{"formula": "Ga2TeS2", "sg": "Cc", "case": "at 300 K", "xc": "r2SCAN+rVV10", "ω at 50% κph accumulation [cm⁻¹]": 32, "ω at 90% κph accumulation [cm⁻¹]": 67}